WMo3Se4Te4 (Pm), neutral Te vacancy (site 2 of 4), 24-atom cell, from the pure elements; optB88-vdW (remark: doubtful: it includes the strain energy of another functional's geometry); formation enthalpy 2.40 eV
Cd2STe (R3m), neutral H interstitial, 28-atom cell, from the pure elements; optB88-vdW (remark: doubtful: it includes the strain energy of another functional's geometry); formation enthalpy 1.65 eV
Mg2SnSiN4 (I-4), neutral Mg vacancy (site 2 of 2), 32-atom cell, from the pure elements; PET-OMat-S+D3(BJ) (machine-learned potential); formation enthalpy 5.85 eV
RuNiSi (Pm), neutral Ni vacancy (site 3 of 4), 24-atom cell, from the pure elements; r2SCAN meta-GGA (remark: doubtful: it includes the strain energy of another functional's geometry); formation enthalpy 1.19 eV
ZrS2, neutral zirconium vacancy in a sheet, -0.75% in-plane biaxial strain, 36-atom supercell, S-rich conditions; DFT (PBEsol); formation enthalpy 4.78 eV
Pt2Si3 (P63/mmc), neutral platinum vacancy, 30-atom host supercell, Pt-rich regime; PET-OMAD-S (machine-learned potential); formation enthalpy 2.50 eV
inverse Heusler Mn2RuSi, neutral silicon vacancy, pure-element reservoirs, 32-atom supercell; DFT (PBE) (remark: doubtful); formation enthalpy 3.92 eV
Hf4ZrN5 (I4/m), neutral nitrogen vacancy (next to 4 Hf and 2 Zr), pure-element reservoirs, 30-atom supercell; r2SCAN meta-GGA; formation enthalpy 3.55 eV
orthorhombic SiS2, neutral sulfur vacancy, 36-atom host supercell, S-rich regime; rev-vdW-DF2; formation enthalpy 2.54 eV
Al5P4As (I-4), neutral aluminum self-interstitial, pure-element reservoirs, 40-atom supercell; DFT (PBEsol); formation enthalpy 3.48 eV
Pt2GeSi (Pmma), neutral Pt vacancy (next to 2 Ge and 4 Si), 32-atom cell, from the pure elements; PET-OMAD-S (machine-learned potential); formation enthalpy 2.01 eV
TiNbB2 (Amm2), neutral titanium vacancy, pure-element reservoirs, 28-atom supercell; DFT (PBEsol); formation enthalpy 5.28 eV
HfTe2 (P-3m1), neutral Te vacancy, 27-atom cell, Hf-rich; r2SCAN meta-GGA (remark: doubtful: it includes the strain energy of another functional's geometry); formation enthalpy 1.47 eV
kyawthuite (BiSbO4) (C2/c), neutral oxygen vacancy (3-fold site), pure-element reservoirs, 36-atom supercell; DFT (PBEsol); formation enthalpy 2.99 eV
Ga3AlO6 (R3), neutral aluminum vacancy, pure-element reservoirs, 40-atom supercell; SevenNet-0 (machine-learned potential); formation enthalpy 11.75 eV
GeSi2N4 (I-42d), neutral Si-on-Ge antisite, 28-atom cell, from the pure elements; PET-OMat-S (machine-learned potential); formation enthalpy -2.25 eV